Calculated properties

[PBEsol] In₃Y₄BN₈ in P3m1 (remark: doubtful: the gap is so narrow that the bands may be inverted): hole conductivity effective mass (directional harmonic mean) = 4.201 m_0
[rVV10] C₄Cl₂F₆Te in C2/c (remark: doubtful): hole conductivity effective mass (directional harmonic mean) = 3.130 m_0
[MS1] RaSrSTe in R3m, on the lattice of BaSrSTe: hole conductivity effective mass (directional harmonic mean) = 0.536 m_0
[HSE06] MgB₂SiN₄ in I4̄2m (remark: doubtful): hole conductivity effective mass (directional harmonic mean) = 0.864 m_0
[GLLB-SC] C8H12 in C2/c, at 4 GPa: hole conductivity effective mass (directional harmonic mean) = 4.697 m_0
[mBEEF] Pb₄GeTe₅ in I4 (remark: doubtful): hole conductivity effective mass (directional harmonic mean) = 0.181 m_0
[r²SCAN+D3(BJ)] tellurite (TeO₂), under 8 GPa pressure (remark: doubtful: it relaxed to a cell whose proportions differ from the given one's by over 8%): hole conductivity effective mass (directional harmonic mean) = 0.859 m_0
[BEEF-vdW] C₄H₄N₈ in P2₁/c (remark: doubtful): hole conductivity effective mass (directional harmonic mean) = 3.581 m_0
[r²SCAN+rVV10] Ge₄OF₆ in R3 (remark: doubtful): hole conductivity effective mass (directional harmonic mean) = 2.954 m_0
[LDA] Mg₂Cd₂S₃Se in R3̄m (remark: doubtful: the gap is so narrow that the bands may be inverted): hole conductivity effective mass (directional harmonic mean) = 0.413 m_0
[rVV10] C₆H₈Al₂O₄ in P1̄, ε_[001] = +1%, uniaxial (remark: doubtful): hole conductivity effective mass (directional harmonic mean) = 1.248 m_0
[PBEsol] Cd₂Zn₂Se₃Te in C2, +1% (001) biaxial strain: hole conductivity effective mass (directional harmonic mean) = 0.153 m_0, strain-induced change in total energy = 1.025 meV per atom, mean in-plane stress σ∥ (positive = tensile) = 0.721 GPa
[PBEsol] α-NiMoO₄ in C2/m, +2.4% (100) biaxial strain (remark: doubtful): hole conductivity effective mass (directional harmonic mean) = 3.548 m_0
[PBEsol] Cd4GeSiO8 in P2/m, +2.4% biaxial strain in the (010) plane (remark: doubtful: two programs disagree under PBEsol): hole conductivity effective mass (directional harmonic mean) = 1.631 m_0
[r2SCAN] PbPtO4 in I41md (remark: doubtful): hole conductivity effective mass (directional harmonic mean) = 2.429 m_0
[BLYP] BaSrZr₃O₈ in Cm (remark: doubtful): hole conductivity effective mass (directional harmonic mean) = 3.307 m_0